Experimentally, K2HfF6 (C2/c) has a density of 4.76 g/cm³. Within r2SCAN, K2HfF6 (space group C2/c) is found to have a crystallographic density Dx of 4.80 g/cc, a decomposition energy ΔEd (compound minus competing phases) of -12 meV/atom and an E_coh of 5.19 eV atom⁻¹. Ti₃N₂S (space group P4/nmm, #129) was studied in r2SCAN, where its crystallographic density Dx equals 4.80 g/cc, its E_coh equals 6.16 eV atom⁻¹ and its electronic density of states at the Fermi level N(EF) equals 0.413 per eV per atom. RhSn4 (space group P3121) was studied in r2SCAN, where its crystallographic density Dx equals 8.23 g/cc, its decomposition energy ΔEd (compound minus competing phases) equals 25 meV/atom, its E_coh equals 3.92 eV atom⁻¹ and its electronic density of states at the Fermi level N(EF) equals 0.35 per eV per atom. Pd₈Sb₃ (space group R3̄c, #167) was studied in r2SCAN, where its crystallographic density Dx equals 10.98 g/cc, its decomposition energy ΔEd (compound minus competing phases) equals -7 meV/atom, its E_coh equals 4.13 eV atom⁻¹ and its electronic density of states at the Fermi level N(EF) equals 0.35 per eV per atom.